First-principles data

Q: What does Stillinger-Weber (force field) give for zincblende cadmium selenide [F4̄3m, cubic] (uniaxially strained by -2.4% along [111], zero transverse strain)?
A: The strain energy per atom is 5.155 meV per atom and the σ_uniaxial (tensile > 0) is -2.514 GPa.

Task: estimate the DFT-PBEsol result for tetragonal Ag₂TeI₄ [I4/m, tetragonal] (under biaxial strain of +1.6% in the (100) plane, other dimensions fixed).
Answer: strain energy per atom 1.608 meV per atom and half-trace of the in-plane stress tensor (compression negative) 0.440 GPa

Q: What does DFT (r2SCAN) give for hexagonal Al₅C₃N [P6₃mc, hexagonal] (+1.5% isotropic strain within the (101̄0) plane)?
A: The strain energy per atom is 5.979 meV per atom and the half-trace of the in-plane stress tensor (compression negative) is 5.539 GPa.

Task: estimate the PET-MAD-S 1.6+D3(BJ) (machine-learned potential) result for monoclinic Zn₄S₂SeTe [Pm, monoclinic] (uniaxial strain ∥ [100]: -0.8%).
Answer: strain energy per atom 0.476 meV per atom and σ_uniaxial (tensile > 0) -0.858 GPa